Calculated properties

[PBEsol ΔSCF on r²SCAN+rVV10 geometries] (101)-oriented α-cristobalite SiO2 with 4.9 × 10¹⁴ surface Si-CH3 groups/cm², surface C atom (bonded to 3 H, and to W of the adsorbate; 1.2 Å above the adsorbate-free surface's top heavy atom) beside reacted WF6 (split into CH3F5W (with CH3 from the slab, with no bond to the surface) and F (on Si)), coverage = 0.61/nm2 (remark: its lab check passed, but had no case like this; other products may be lower): carbon 1s ionisation energy referred to the adsorbate-free surface's vacuum level after calibration against a single measured line = 289.48 eV
[B2GP-PLYP-D3(BJ)//ωB97X-D3(BJ)] gas-phase dissociation TaF5(NMe3) → TaF4(NMe3) + F (remark: not checked against measurements): bond strength (BDE, 0 K) = 6.30 eV
[harmonic transition-state theory on r²SCAN+rVV10//rev-vdW-DF2] reaction Mo(CH2CHCH2)* + O* → Mo(CH2CCH2)* + OH* on the Mo(111) surface (remark: the same calculation in rev-vdW-DF2 missed its lab check on barriers): log10 of the forward rate constant in s⁻¹ at 200 °C, per site at unit coverages = -0.2, log10 of the forward rate constant in s⁻¹ at 300 °C, per site at unit coverages = 2.0, log10 of the forward rate constant in s⁻¹ at 400 °C, per site at unit coverages = 3.6, lg(k_rev/s⁻¹) at 300 °C, site-normalised, unit coverages = 6.4
[scalar-relativistic r²SCAN] an isolated pair of neutral Ar and W atoms, lowest electronic state found: relative energy E_rel of the second-lowest vs. the lowest electronic configuration found at 0.9 Å = 0.99 eV, relative energy E_rel of the second-lowest vs. the lowest electronic configuration found at 1 Å = 0.60 eV, relative energy E_rel of the second-lowest vs. the lowest electronic configuration found at 1.1 Å = 0.61 eV, relative energy E_rel of the second-lowest vs. the lowest electronic configuration found at 1.2 Å = 0.02 eV, relative energy E_rel of the second-lowest vs. the lowest electronic configuration found at 1.3 Å = 0.14 eV, relative energy E_rel of the second-lowest vs. the lowest electronic configuration found at 1.4 Å = 0.61 eV
[r2SCAN meta-GGA] cubic ruthenium aluminide (RuAl) in Pm-3m, No. 221, under uniaxial strain perpendicular to (110), in-plane lattice parameters fixed (remark: run without spin, though a magnetic state lies lower at the highest stress): volume change at 1.2% tensile strain = 1.2 %, volume change at 3% tensile strain = 3.0 %, volume change at 6% tensile strain = 6.0 %, volume change at 9% tensile strain = 9.0 %, volume change at 12% tensile strain = 12.0 %, volume change at 15% tensile strain = 15.0 %
[r2SCAN meta-GGA] underdense amorphous InGaZnO4 of density 5.24 g/cm³, O atom (bonded to 1 In, 1 Ga and 1 Zn at 1.82 to 2.15 Å), defect-free, melt-quenched sample 7 (remark: such values missed their lab check; a learned potential made the glass): ¹⁷O NMR quadrupolar coupling parameter C_Q = 5.24 MHz, quadrupole asymmetry parameter η = 0.10
[ωB97M-V//ωB97X-D3(BJ)] gas-phase dissociative ionization e⁻ + GeMe3 → GeMe2 + CH3⁺ + 2 e⁻ (remark: not checked against measurements; a structure keeps a stray imaginary mode): minimum energy thermochemically required for the reaction at 0 K = 11.74 eV
[binary-encounter-Bethe (BEB) theory on Hartree-Fock orbitals with an ωB97M-V threshold] gaseous Cu(acac)(PF3), name: (acetylacetonato)(trifluorophosphine)copper (remark: not checked against measurements; Hartree-Fock's electronic state may differ from DFT's): electron-impact total ionization cross section (TICS) at 10 eV = 0.307 Å², electron-impact total ionization cross section (TICS) at 12 eV = 0.754 Å², electron-impact total ionization cross section (TICS) at 15 eV = 1.73 Å², electron-impact total ionization cross section (TICS) at 20 eV = 4.65 Å², electron-impact total ionization cross section (TICS) at 30 eV = 10.6 Å², electron-impact total ionization cross section (TICS) at 50 eV = 17.0 Å²
[scalar-relativistic MP2] pair of neutral I and Ir atoms in vacuum, lowest state found, referenced to the free atoms (remark: not checked against measurements; lacks spin-orbit coupling, which matters here): interaction energy ΔE_int at 1.2 Å = 136.5 eV, interaction energy ΔE_int at 1.3 Å = 87.38 eV, interaction energy ΔE_int at 1.4 Å = 54.84 eV, interaction energy ΔE_int at 1.5 Å = 33.79 eV, interaction energy ΔE_int at 1.6 Å = 20.14 eV, interaction energy ΔE_int at 1.8 Å = 5.675 eV
[r²SCAN+rVV10] clean Ru(0001), reaction Hf(NMe2)4 → C8H23HfN4* + H* (by C-H scission; Hf(NMe2)4 = tetrakis(dimethylamido)hafnium) at a full inhibitor layer of 1,3-dimethylimidazol-2-ylidene (bound by IMe → C5H7N2* + ½ H2; 3.8 per nm²), less one molecule per cell,, cell footprint 1.57 nm² (remark: not checked against measurements): apparent barrier (transition state vs. separated reactants) = 0.22 eV, activation barrier from the adsorbed state = 1.30 eV, increase in TS energy caused by the inhibitor, relative to the uninhibited surface, each at its best site = 3.79 eV, reaction energy to the adsorbed products, relative to the separated reactants = -0.83 eV
[rev-vdW-DF2] Ru(C5H5)(CO)2Cl(s), crystalline molecular solid, P21/c symmetry, primitive-cell Z = 4 (remark: this method missed its lab check on differences between like compounds; this functional's sublimation energies depend on the pseudopotentials): static sublimation energy without vibrational contributions = 101.2 kJ mol⁻¹, ΔH_sub(298 K) = 95.7 kJ mol⁻¹, crystal dissociation energy into unrelaxed monomers = 104.7 kJ mol⁻¹, negative of the intramolecular strain energy in the crystal = -3.5 kJ mol⁻¹
[HSE06 on r²SCAN geometries] amorphous indium gallium zinc oxide with an atomic ratio of In:Ga:Zn = 3:1:1, O atom (bonded to 2 In and 1 Ga; 2.87 Å from the defect) at an O vacancy (charge 0; the missing O was bonded to 1 In and 2 Ga; nearest metals Ga at 1.6 Å, In at 1.7 Å, Ga at 2.4 Å, Zn at 2.6 Å and In at 3.4 Å) (remark: such values missed their lab check; a learned potential made the glass): ¹⁷O NMR quadrupolar coupling parameter C_Q = 4.72 MHz
[r²SCAN on r²SCAN+rVV10 geometries] H-covered Si(100)-p(2×1) with all dimers doubly occupied (one H per dimer Si), surface Si atom (bonded to H and 2 Si, and to N of the adsorbate; 0.1 Å above the adsorbate-free surface's top heavy atom) beside reacted Sn(NMe2)4 (split into C6H18N3Sn (on Si) and C2H6N (on Si)), coverage = 0.85/nm2 (remark: other products may be lower): ground-state partial charge on Si from Bader analysis = 1.46 e, Bader atomic charge q(Si) in the core-hole final state, hole charge counted = 0.36 e
[r2SCAN meta-GGA] amorphous indium gallium zinc oxide with an atomic ratio of In:Ga:Zn = 1:1:2, O atom (bonded to 2 Ga and 1 Zn; 3.24 Å from the defect) at an O vacancy (charge +2; the missing O was bonded to 2 Ga and 1 Zn; nearest metals Zn at 1.9 Å, Ga at 2.2 Å, Zn at 2.5 Å, Zn at 2.6 Å and Ga at 2.9 Å) (remark: such values missed their lab check; a learned potential made the glass; includes a lasting rearrangement of the glass): ¹⁷O NMR quadrupolar coupling parameter C_Q = -3.05 MHz, quadrupole asymmetry parameter η = 0.24
[LAK + Boltzmann transport with a constant mean free path] B19 MoRh in Pmma, No. 51, crystal structure from r2SCAN, cell edges b, a, c in order of increasing length (remark: the same calculation in r2SCAN missed its lab check; the lattice has imaginary phonons at 295 K in one or more functionals): apparent Hall density at T = 295 K based on the magnitude of the average RH = 4.64 ×10²² cm⁻³, μH(295 K) per nm of mean free path = 2.14 cm2/V·s
[r²SCAN-D4//ωB97X-D3(BJ)] electron-induced dipolar dissociation of gaseous SiH2ClI into I⁻ and SiH2Cl⁺ (remark: not checked against measurements): minimum energy thermochemically required for the reaction at 0 K = 8.10 eV
[ωB97X-D3(BJ)] gaseous Ru(C2Me2)(CO)4, name: (2-butyne)tetracarbonylruthenium: Ru partial atomic charge (Hirshfeld) = 0.23 e, Hirshfeld charge on the 2-butyne ligand = -0.11 e, minimum Hirshfeld charge on a single CO ligand = -0.07 e, highest Hirshfeld charge on any carbonyl ligand = 0.01 e
[r²SCAN ΔSCF] monoclinic hafnium oxide in P21/c, No. 14, native O interstitial complexed with a native O interstitial, charge -2, atom: O with 3 Hf at 2.06 to 2.28 Å and 4 O at 2.39 to 2.61 Å, 2.4 Å from the defect (remark: such values missed their lab check): O 1s XPS chemical shift vs. the equivalent site in the defect-free crystal = -1.06 eV, O 1s BE shift referenced to the mean over O sites in the pristine host = -1.30 eV, initial-state O 1s binding-energy shift with respect to the corresponding site in the pristine crystal = -0.90 eV, core-hole screening component of the oxygen 1s XPS chemical shift vs. the same crystallographic site in the defect-free crystal = -0.16 eV
[rev-vdW-DF2] the reaction Ni(CO)* → Ni* + CO* on Ni/Si-terminated NiSi(111): breaking Ni-C bond distance at the TS = 2.71 Å, imaginary frequency of the transition state (magnitude, rigid slab) = 92 cm-1, net atomic Bader charges summed over the adsorbate in the transition state = -0.86 e, ZPE correction to the forward barrier = -0.04 eV
[scalar-relativistic CCSD(T)] pair of neutral Mg and Pd atoms in vacuum, lowest state found, referenced to the free atoms (remark: not checked against measurements): interaction energy ΔE_int at 2 Å = -0.814 eV, interaction energy ΔE_int at 2.2 Å = -1.355 eV
[RPBE//r²SCAN+rVV10] bulk InF3 in R-3c, etch reaction InF3(s) + 2 HNMe2(g) → InF(NMe2)2(g) + 2 HF(g) (remark: only r2SCAN+rVV10 has a lab check's verdict): overall reaction energy per atom removed = 3.08 eV
[BEEF-vdW + harmonic transition-state theory on rescaled rev-vdW-DF2 geometries and vibrations] outward diffusion of O at the Si-terminated C54-TiSi2(111) surface, axes a < b < c, the most weakly bound atom of an adsorbed layer of 10.3 O atoms/nm² (7 per cell), with the others left on the surface, from its most stable site up to 2.15 Å deep to that on the surface (remark: not checked against measurements; the clean surface is partly reconstructed; metastable, as a structure with another adatom moved lies lower): common logarithm of the first-order rate constant (s⁻¹) at 200 °C = -11.0, common logarithm of the first-order rate constant (s⁻¹) at 300 °C = -6.8, common logarithm of the first-order rate constant (s⁻¹) at 400 °C = -3.9
[r2SCAN meta-GGA] amorphous indium gallium zinc oxide with an atomic ratio of In:Ga:Zn = 2:1:2, 13 O atoms (those within 4 Å of the defect) at an O vacancy (charge 0; the missing O was bonded to 1 In, 1 Ga and 1 Zn; nearest metals Zn at 1.7 Å, In at 1.8 Å, Ga at 2.4 Å, Zn at 2.9 Å and In at 3.2 Å) (remark: not checked against measurements; a learned potential made the glass): average initial-state O 1s BE shift vs. the same atoms in the defect-free cell = 0.11 eV
[r²SCAN-D4//ωB97X-D3(BJ)] gas-phase dissociative ionization e⁻ + pyrazole → C3H3N2⁺ (SMILES C1=C[N]N=C1) + H + 2 e⁻: minimum energy thermochemically required for the reaction at 0 K = 13.86 eV
[DD-PBE0] H_O (one H on an O site) in amorphous In-Ga-Zn oxide with In:Ga:Zn = 5:1:6, mean over sites, EF = E_CBM, vs. ½O2 and ½H2 (remark: a learned potential made the glass; not checked against measurements): formation energy in charge state +1 = 2.96 eV
[r²SCAN+rVV10] one Y atom adsorbed on suspended graphene with an SW(55-77) defect, at the relaxed adatom position (remark: the atom heals the defect; the spin state depends on the k-mesh): Hirshfeld spin moment of Y = 1.48 Bohr magnetons, N↑ − N↓ = 2.98 Bohr magnetons
[rev-vdW-DF2] MoI2 adsorbed on Si-terminated Mo3Si(110) (remark: this method missed its lab check): formation energy, ΔE_form, using solid Mo, HI gas and H2 gas as references = -2.88 eV
[ωB97X-D3(BJ)] gaseous (SiH3)2O⁺, doublet, cation of: disiloxane: largest H-Si-O angle (at the central atom) = 114 degrees
[ωB97X-D3(BJ)] gaseous PMe2(NCO)⁺, doublet, cation of: (isocyanato)dimethylphosphine: P partial atomic charge (Hirshfeld) = 0.52 e, q_Hirshfeld per Me ligand = 0.19 e, Hirshfeld charge on the isocyanato ligand = 0.10 e, unpaired spin population on phosphorus from Hirshfeld analysis = 0.63, Hirshfeld spin population on each methyl ligand = 0.1, Hirshfeld spin population on the isocyanato ligand = 0.18
[PBE0-D3(BJ) on r²SCAN+rVV10 geometries] amorphous-phase Ta3N5, reaction Ta-N + HF → Ta-F + H-N of one molecule with one Ta-N bond, at one representative 2.16 Å Ta–N bond, attacked Ta coordinated by 7 N, leaving N by 4 Ta at 101°, 102° and 138° to that bond (remark: the same calculation in r2SCAN+rVV10 missed its lab check on reaction energies; a learned potential made the glass; other bonds change too; the search is unsure in glasses with a metal; the molecule falls apart with no barrier; the search may have missed a lower form): net reaction energy E_rxn (reference: molecule in vacuum and empty glass matrix, negative values favorable) = 0.49 eV
[ωB97M-V//ωB97X-D3(BJ)] the gas-phase reaction Si(CH3)2(N(CH3)2)2 + Si(OH)(OSiH3)3 → Si(CH3)2(N(CH3)2)(OSi(OSiH3)3) + HN(CH3)2, second reactant: a molecular model of a lone silanol; surface modeled: silica (remark: not checked against measurements): H(products) − H(reactants) at 298 K = -83.3 kJ mol⁻¹, reaction Gibbs energy ΔrG at 100 °C and 1 bar = -64.5 kJ mol⁻¹, reaction Gibbs energy ΔrG at 200 °C and 1 bar = -60.3 kJ mol⁻¹, reaction Gibbs energy ΔrG at 300 °C and 1 bar = -56.2 kJ mol⁻¹, reaction Gibbs energy ΔrG at 400 °C and 1 bar = -52.2 kJ mol⁻¹
[r2SCAN meta-GGA] Si interstitial near the SiO2/Si3N4 interface, 6.6 Å into the amorphous Si3N4 from interface 2, bonded to 4 N at charge +4, bonded to 1 H + 2 N + 1 Si at charge -2, Fermi level at the VBM of amorphous Si3N4, against Si (remark: one site in one model; the defect moves or rebonds away from this site; not converged with the cell's size; not checked against measurements): defect formation energy in charge state +3 = -2.38 eV, defect formation energy in charge state +2 = -2.45 eV